Ga2TeS4 in I4/m, #87, hole carriers / r²SCAN + SOC / highest power factor normalised by the relaxation time at 300 K: 9.0 ×10¹⁰ W/(m K² s) / highest power factor normalised by the relaxation time at 600 K: 23 ×10¹⁰ W/(m K² s) / highest power factor normalised by the relaxation time at 900 K: 30 ×10¹⁰ W/(m K² s)
Sc3GaO in Cmcm, #63 / r2SCAN / single-axis rms displacement u_rms (Sc, 0 K): 0.044 Å / single-axis rms displacement u_rms (Ga, 0 K): 0.043 Å / single-axis rms displacement u_rms (O, 0 K): 0.056 Å
Zn2ScSbO6 in R3, electrons / HSE06 + SOC / highest power factor normalised by the relaxation time at 300 K: 2.4 ×10¹⁰ W/(m K² s) / highest power factor normalised by the relaxation time at 600 K: 6.6 ×10¹⁰ W/(m K² s) / highest power factor normalised by the relaxation time at 900 K: 12 ×10¹⁰ W/(m K² s)
FePdF6 in R-3, #148 / r²SCAN+U and HSE06 / highest polar longitudinal optical phonon frequency: 646 cm⁻¹
GdZrF7 in P2_1, #4, F 1s core electrons, reference: LiF, in space group 225 / r2SCAN / XPS chemical shift: -0.14 eV / initial-state contribution to the binding energy shift: 0.68 eV / final-state screening contribution to the chemical shift: -0.82 eV
Sr4CoO6 in R-3c / r²SCAN+U and HSE06 / position of the strongest infrared absorption band: 247 cm⁻¹ / integrated intensity of the strongest infrared absorption band: 1302 km/mol / ΣI_IR: 6827 km/mol / highest polar longitudinal optical phonon frequency: 564 cm⁻¹
Mg3Cu2Zn2P4 in P-3m1, #164, hole carriers / r²SCAN + SOC (remark: The undoped crystal's own electrons and holes change the coefficient by 10 μV/K or more up to 10²⁰ per cm³ at 300 K, up to 10²⁰ at 600 K and up to 10²⁰ at 900 K, and the second set's often at heavier doping and lower temperature too. Those values, of which some even have their sign reversed, hang on the overlap, and on giving electrons and holes the same relaxation time. r2SCAN can close a real gap. HSE06 gives these bands a gap of 0.13 eV) / Seebeck coefficient α for a doping density of 1e+18/cm³ at 900 K: -14 μV K⁻¹ / Seebeck coefficient α for a doping density of 1e+19/cm³ at 900 K: -12 μV K⁻¹ / Seebeck coefficient α for a doping density of 1e+20/cm³ at 900 K: 16 μV K⁻¹ / Seebeck coefficient α for a doping density of 1e+21/cm³ at 900 K: 56 μV K⁻¹
NaBaPdH3 in P63/mmc, electrons / HSE06 + SOC / peak thermoelectric power factor per relaxation time at 300 K for a thermopower magnitude of 100 μV/K or more: 30 ×10¹⁰ W/(m K² s)